{"formula": "HCl-modified H-Si(111) (originally one H on each top Si, 3.5 HCl/nm² added)", "case": "recoil ejection of SiH3 from the surface, 3.985 eV of recoil energy imparted along the outward normal to the entire SiH₃ moiety, attached via 1 Si–Si bond with its Si lying 0.89 Å beneath the topmost atom, 1.15 nm² simulation cell, 0 K, single run", "xc": "r2SCAN molecular dynamics", "force on the SiH₃ group directed back towards the surface at 10.48 fs [eV/Å]": 2.06, "force on the SiH₃ group directed back towards the surface at 23.16 fs [eV/Å]": 2.02, "force on the SiH₃ group directed back towards the surface at 38.56 fs [eV/Å]": 1.69, "force on the SiH₃ group directed back towards the surface at 60.56 fs [eV/Å]": 0.96, "force on the SiH₃ group directed back towards the surface at 91.36 fs [eV/Å]": 0.41}